Simulation summary

Calculations on AlP₂RbZn (No. 119) with r2SCAN yield a lattice thermal conductivity anisotropy κ_max/κ_min at room temperature (r2SCAN) of 3.0, a minimum over directions of the r2SCAN lattice thermal conductivity (LTC) at room temperature of 1.72 W/mK, a r2SCAN average phonon linewidth-to-frequency ratio at room temperature of 1.9 %, a lattice thermal conductivity along the most conductive direction at room temperature (BTE, r2SCAN) of 5.23 W/mK, a phonon mean free path at 50% cumulative lattice thermal conductivity at room temperature (BTE, r2SCAN) of 13.2 nm and a directionally averaged lattice thermal conductivity κl at room temperature for a monoisotopic composition (Peierls–Boltzmann equation, r2SCAN) of 4.11 W/mK.
With r2SCAN, we obtain for Ba₂O₈Pt₃ (No. 166) a lattice thermal conductivity anisotropy κ_max/κ_min at room temperature (r2SCAN) of 1.6, a minimum over directions of the r2SCAN lattice thermal conductivity (LTC) at room temperature of 8.56 W/mK, a r2SCAN average phonon linewidth-to-frequency ratio at room temperature of 1.0 %, a lattice thermal conductivity along the most conductive direction at room temperature (BTE, r2SCAN) of 13.98 W/mK, a phonon mean free path at 50% cumulative lattice thermal conductivity at room temperature (BTE, r2SCAN) of 58.8 nm and a directionally averaged lattice thermal conductivity κl at room temperature for a monoisotopic composition (Peierls–Boltzmann equation, r2SCAN) of 12.23 W/mK.